First-principles data

According to TASK, oxygen interstitial near the heterointerface of an amorphous SiO2 film on amorphous InGaZnO4 (depth of 1.8 Å in amorphous SiO2 from interface 1, 2 Si neighbor(s) in charge state +2, 2 Si neighbor(s) in charge state -2) (remark: one site in one model; a metastable level in HSE06; includes a wider rearrangement of the stack; the defect moves or rebonds away from this site; not converged with the cell's size; the same calculation in HSE06 missed its lab check) has a transition level above valence band of amorphous InGaZnO4 (+1/0) of 0.02 eV.

According to HISS, an O vacancy with added S near the interface of amorphous Al2O3 on amorphous InGaZnO4 (0.7 Å into the amorphous InGaZnO4 from interface 2) (remark: one site in one model; one charge is only metastable; the passivant doesn't stay bonded at the defect; includes a wider rearrangement of the stack; an unsure charge correction; its depth differs with its charge; the same calculation in HSE06 missed its lab check) has a transition level above valence band of amorphous InGaZnO4 (+4/+3) of 5.14 eV.

According to r²SCAN, oxygen interstitial near the heterointerface of an amorphous HfO2 film on amorphous InGaZnO4 (position 0.0 Å into a-HfO2 from interface 1, 2 O nearest neighbours at charge +2, 1 Ga + 1 Hf + 1 Zn nearest neighbours at charge -2) (remark: one site in one model; one charge is only metastable; includes a wider rearrangement of the stack; the defect moves or rebonds away from this site; the same calculation in HSE06 missed its lab check) has a transition level above valence band of amorphous InGaZnO4 (0/-1) of 1.96 eV.